Simulation summary

| Compound | Space group | System | Method | Remark | Result |
|---|---|---|---|---|---|
| F₅InTi | #71 | hole carriers | r2SCAN+U + spin-orbit coupling | - | (PF/τ)_max (300 K) 9.8 ×10¹⁰ W/(m K² s); (PF/τ)_max (600 K) 22 ×10¹⁰ W/(m K² s); (PF/τ)_max (900 K) 29 ×10¹⁰ W/(m K² s) |
| BaCuErS₃ | #63 | hole carriers | DFT-HSE06 | - | (PF/τ)_max (300 K) 8.6 ×10¹⁰ W/(m K² s); (PF/τ)_max (600 K) 24 ×10¹⁰ W/(m K² s); (PF/τ)_max (900 K) 37 ×10¹⁰ W/(m K² s) |
| AgS₄SbSn | #74 | hole carriers | HSE06 + spin-orbit coupling | - | (PF/τ)_max (300 K) 18 ×10¹⁰ W/(m K² s); (PF/τ)_max (600 K) 40 ×10¹⁰ W/(m K² s); (PF/τ)_max (900 K) 55 ×10¹⁰ W/(m K² s) |
| AgCuS | Pnma | holes | r2SCAN + spin-orbit coupling | The undoped crystal's own electrons and holes change the coefficient by 10 μV/K or more up to 10¹⁸ per cm³ at 600 K and up to 10¹⁹ at 900 K, and the second set's often at heavier doping and lower temperature too. Those values, of which some even have their sign reversed, hang on the gap, and on giving electrons and holes the same relaxation time. r2SCAN usually makes a gap too narrow. HSE06 gives these bands a gap of 1.23 eV | maximum S²σ/τ at room temperature for abs(S) ≥ 100 μV/K 8.8 ×10¹⁰ W/(m K² s) |
| Al₃BC | #194 | hole carriers | r2SCAN + spin-orbit coupling | The undoped crystal's own electrons and holes change the coefficient by 10 μV/K or more up to 10¹⁸ per cm³ at 600 K and up to 10¹⁹ at 900 K, and the second set's often at heavier doping and lower temperature too. Those values hang on the gap, and on giving electrons and holes the same relaxation time. r2SCAN usually makes a gap too narrow. HSE06 gives these bands a gap of 0.99 eV | (PF/τ)_max (300 K) 13 ×10¹⁰ W/(m K² s); (PF/τ)_max (600 K) 35 ×10¹⁰ W/(m K² s); (PF/τ)_max (900 K) 57 ×10¹⁰ W/(m K² s) |
| magnesium tetrachloroaluminate | #15 | CB electrons | HSE06 + spin-orbit coupling | - | (PF/τ)_max (300 K) 2.8 ×10¹⁰ W/(m K² s); (PF/τ)_max (600 K) 7.7 ×10¹⁰ W/(m K² s); (PF/τ)_max (900 K) 13 ×10¹⁰ W/(m K² s) |
| tetragonal AuCsI₃ perovskite | #139 | hole carriers | HSE06 + spin-orbit coupling | - | (PF/τ)_max (300 K) 18 ×10¹⁰ W/(m K² s); (PF/τ)_max (600 K) 39 ×10¹⁰ W/(m K² s); (PF/τ)_max (900 K) 57 ×10¹⁰ W/(m K² s) |
| AgC₅O₃NH₄S | #5 | CB electrons | HSE06 + spin-orbit coupling | - | (PF/τ)_max (300 K) 12 ×10¹⁰ W/(m K² s); (PF/τ)_max (600 K) 19 ×10¹⁰ W/(m K² s); (PF/τ)_max (900 K) 21 ×10¹⁰ W/(m K² s) |
| Ag₂La₂O₂SSe | #99 | hole carriers | r2SCAN + spin-orbit coupling | - | (PF/τ)_max (300 K) 7.1 ×10¹⁰ W/(m K² s); (PF/τ)_max (600 K) 19 ×10¹⁰ W/(m K² s); (PF/τ)_max (900 K) 29 ×10¹⁰ W/(m K² s) |
| NbRhGe | Pnma | electrons | HSE06 + spin-orbit coupling | - | (PF/τ)_max (300 K) 1.2 ×10¹⁰ W/(m K² s); (PF/τ)_max (600 K) 1.4 ×10¹⁰ W/(m K² s); (PF/τ)_max (900 K) 0.94 ×10¹⁰ W/(m K² s) |
| BaS₂Zn | #62 | CB electrons | r2SCAN + spin-orbit coupling | - | maximum S²σ/τ at room temperature for abs(S) ≥ 100 μV/K 3.2 ×10¹⁰ W/(m K² s); maximum S²σ/τ at 600 K for abs(S) ≥ 100 μV/K 9.6 ×10¹⁰ W/(m K² s); maximum S²σ/τ at 900 K for abs(S) ≥ 100 μV/K 23 ×10¹⁰ W/(m K² s) |
| red mercuric iodide | - | hole carriers | r2SCAN + spin-orbit coupling | - | (PF/τ)_max (300 K) 3.8 ×10¹⁰ W/(m K² s); (PF/τ)_max (600 K) 12 ×10¹⁰ W/(m K² s); (PF/τ)_max (900 K) 23 ×10¹⁰ W/(m K² s) |
| P₂Se₆Sr₂ | #14 | hole carriers | r2SCAN + spin-orbit coupling | - | (PF/τ)_max (300 K) 8.7 ×10¹⁰ W/(m K² s); (PF/τ)_max (600 K) 14 ×10¹⁰ W/(m K² s); (PF/τ)_max (900 K) 15 ×10¹⁰ W/(m K² s) |
| CdCu₂Se₂SiTe₂ | #42 | CB electrons | HSE06 + spin-orbit coupling | - | (PF/τ)_max (300 K) 3.4 ×10¹⁰ W/(m K² s); (PF/τ)_max (600 K) 9.8 ×10¹⁰ W/(m K² s); (PF/τ)_max (900 K) 18 ×10¹⁰ W/(m K² s) |
| AsHgP | #160 | CB electrons | HSE06 + spin-orbit coupling | - | maximum S²σ/τ at room temperature for abs(S) ≥ 100 μV/K 16 ×10¹⁰ W/(m K² s) |
| Mg₂P₄SiSn | #82 | hole carriers | HSE06 + spin-orbit coupling | - | (PF/τ)_max (300 K) 22 ×10¹⁰ W/(m K² s); (PF/τ)_max (600 K) 59 ×10¹⁰ W/(m K² s); (PF/τ)_max (900 K) 79 ×10¹⁰ W/(m K² s) |
| Ba₃CF₇O₃Sc | #63 | hole carriers | HSE06 + spin-orbit coupling | The holes are so heavy that they may hop rather than move in bands, which the calculation assumes | (PF/τ)_max (300 K) 1.2 ×10¹⁰ W/(m K² s); (PF/τ)_max (600 K) 0.91 ×10¹⁰ W/(m K² s); (PF/τ)_max (900 K) 1.3 ×10¹⁰ W/(m K² s) |
| Ba4As2S | I-42d | electrons | HSE06 + spin-orbit coupling | - | (PF/τ)_max (300 K) 6.2 ×10¹⁰ W/(m K² s); (PF/τ)_max (600 K) 17 ×10¹⁰ W/(m K² s); (PF/τ)_max (900 K) 26 ×10¹⁰ W/(m K² s) |
| Ba2Sr(AsO4)2 | R-3m | holes | HSE06 + spin-orbit coupling | - | (PF/τ)_max (300 K) 13 ×10¹⁰ W/(m K² s); (PF/τ)_max (600 K) 20 ×10¹⁰ W/(m K² s); (PF/τ)_max (900 K) 20 ×10¹⁰ W/(m K² s) |
| B₆F₂O₁₁Sr₃ | #4 | CB electrons | HSE06 + spin-orbit coupling | - | (PF/τ)_max (300 K) 3.2 ×10¹⁰ W/(m K² s); (PF/τ)_max (600 K) 8.8 ×10¹⁰ W/(m K² s); (PF/τ)_max (900 K) 16 ×10¹⁰ W/(m K² s) |
| CaMg₅Se₆ | #12 | CB electrons | r2SCAN + spin-orbit coupling | - | (PF/τ)_max (300 K) 6.6 ×10¹⁰ W/(m K² s); (PF/τ)_max (600 K) 20 ×10¹⁰ W/(m K² s); (PF/τ)_max (900 K) 35 ×10¹⁰ W/(m K² s) |
| TaMnCoAl | F-43m | electrons | r2SCAN + spin-orbit coupling | The undoped crystal's own electrons and holes change the coefficient by 10 μV/K or more up to 10¹⁹ per cm³ at 600 K and up to 10²⁰ at 900 K, and the second set's often at heavier doping and lower temperature too. Those values, of which some even have their sign reversed, hang on the gap, and on giving electrons and holes the same relaxation time. HSE06 gives these bands a gap of 1.33 eV | (PF/τ)_max (300 K) 44 ×10¹⁰ W/(m K² s); (PF/τ)_max (600 K) 93 ×10¹⁰ W/(m K² s); (PF/τ)_max (900 K) 120 ×10¹⁰ W/(m K² s) |
| BaHfO₈V₂ | #164 | CB electrons | r2SCAN + spin-orbit coupling | - | (PF/τ)_max (300 K) 8.1 ×10¹⁰ W/(m K² s); (PF/τ)_max (600 K) 21 ×10¹⁰ W/(m K² s); (PF/τ)_max (900 K) 30 ×10¹⁰ W/(m K² s) |
| scandium chloride | #148 | hole carriers | r2SCAN + spin-orbit coupling | - | (PF/τ)_max (300 K) 8.8 ×10¹⁰ W/(m K² s); (PF/τ)_max (600 K) 18 ×10¹⁰ W/(m K² s); (PF/τ)_max (900 K) 24 ×10¹⁰ W/(m K² s) |